Calculated properties

am-InGaZnO4 with a surface OH concentration of 6.9 per nm², surface Ga atom (bonded to 4 O, and to F of the adsorbate; 1.5 Å below the adsorbate-free surface's top heavy atom) beside reacted F2 (split into F (on Ga and Zn) and F (on Ga)), at a coverage of 0.86/nm²
functional: r2SCAN ΔSCF on r2SCAN+rVV10 geometries
remark: its lab check passed, but had no case like this; one small patch, and a learned potential made the glass; the surface is metastable, as it has a lower form; its calibration, in a metal, may not carry over; other products may be lower
Ga 2p3/2 XPS peak position on a binding-energy scale zeroed at the adsorbate-free surface's vacuum level and calibrated with one measured line: 1122.60 eV